Calculated properties

LaCd (111) [Pm-3m]/HfS2 (0001) [P-3m1] was studied in r2SCAN+rVV10, where its minimum distance across the interface d_min equals 2.72 Å and its interface dipole Δ equals -2.69 eV.

Within r2SCAN+rVV10, Pm-3n Mo3Ge(111) on P-3m1 HfS2(0001) (remark: this method failed a lab check: work of separation) is found to have a work of separation of 1.70 J/m^2.

Within r2SCAN+rVV10, CuInSe2 (101) [I-42d]/WSe2 (0001) [P63/mmc] is found to have a work of separation of 0.22 J/m^2, a minimum distance across the interface d_min of 3.41 Å and an interface dipole Δ of 0.05 eV.

AlN (000-1) with a Mg3La overlayer was studied in r2SCAN with HSE06 band edges (remark: this method failed its lab check), where its φBn equals 1.24 eV and its φBp equals 4.37 eV.

Dy2O3 (110) [Ia-3]/GeTe (11-20) [R3m] was studied in r2SCAN+rVV10, where its work of separation equals 0.84 J/m^2, its minimum distance across the interface d_min equals 1.85 Å and its interface dipole Δ equals -1.69 eV.

Within r2SCAN with hybrid band edges, the Si0.8Zr0.2O1.45N0.36–4H-SiC interface (remark: a learned potential made the glass; this method failed a lab check: barrier for electrons) is found to have a conduction-band offset (Si0.8Zr0.2O1.45N0.36 minus 4H-SiC) of 1.894 eV.

Within r2SCAN+rVV10 with HSE06 band edges, AuSn4 (001) [Ccce] deposited on LaBO3 (011) [Pnma] (remark: this method failed a lab check: a barrier's change between two metals on one substrate) is found to have a φBn of 4.02 eV and a φBp of 2.71 eV.

As-terminated ErAs(001)/GaAs(001) heterointerface with Mg substituted for Ga (areal density 0.78 × 10¹⁴ cm⁻²) was studied in DFT-r2SCAN (remark: an idealized interface; this method failed its lab check on Si and Ge), where its interface segregation energy with respect to a bulk-like site in GaAs equals -0.18 eV.

InP (100) with a VH2 overlayer was studied in r2SCAN with HSE06 band edges (remark: this method failed its lab check), where its φBn equals 0.21 eV and its φBp equals 1.12 eV.

Within DFT-r2SCAN, ZnO (0001) with a HfB2 overlayer is found to have an interfacial energy of -2.57 J/m^2.

Within DFT-r2SCAN, an IrSi/Al2O3 gate stack (remark: a learned potential made the glass) is found to have a vacuum work function of the separated metal slab of 4.843 eV and a work of separation with slabs frozen at the interface geometry of 1.642 J/m^2.

Rh (100) [Fm-3m]/Ti3InN (100) [Pm-3m] was studied in r2SCAN+rVV10, where its work of separation equals 5.27 J/m^2, its minimum distance across the interface d_min equals 2.10 Å and its work function of Rh minus that of Ti3InN equals 1.54 eV.

Fdd2 PtF4(100) on R-3m Sr3V2O8(0001) was studied in r2SCAN+rVV10, where its work of separation equals 1.26 J/m^2, its minimum distance across the interface d_min equals 2.06 Å and its interface dipole Δ equals 5.93 eV.

Within HSE06 + spin-orbit coupling, Zn0.3125Mg0.6875S0.5625Se0.1875Te0.25/MgSe on InP(110) is found to have a conduction-band offset (MgSe minus Zn0.3125Mg0.6875S0.5625Se0.1875Te0.25) of 0.216 eV, a valence-band offset (Zn0.3125Mg0.6875S0.5625Se0.1875Te0.25 minus MgSe) of 0.797 eV, a calculated bandgap of Zn0.3125Mg0.6875S0.5625Se0.1875Te0.25 of 2.520 eV and a calculated bandgap of MgSe of 3.533 eV.

Pnma LaYO3(100) on Im-3m Fe(100) was studied in r2SCAN+rVV10 (remark: an idealized interface; this method failed its lab check), where its clamped-ion inverse interface capacitance equals -1.5 m²/F and its frozen-ion interfacial contribution to the equivalent oxide thickness equals -0.5 Å.

GaN (0001) with a CaSi2 overlayer was studied in DFT-r2SCAN, where its interfacial energy equals 1.25 J/m^2.